Simulation summary

## CH3-precovered Mo(110) (7.1 CH3 per nm²) with adsorbed Al(CH3)3, A = 1.12 nm²
RPBE//rev-vdW-DF2 results
remark: a rough estimate, and no saddle; the path's top lies elsewhere
energy cost of forcing the molecule through the layer, with respect to the gas: 2.08 eV

## H2 adsorbed on Ru(0001) precovered with 2.9 tmm per nm², 1.02 nm² cell, tmm: trimethylenemethane
rev-vdW-DF2 results
remark: a rough estimate, and no saddle
energy cost of forcing the molecule through the layer, with respect to the gas: 0.16 eV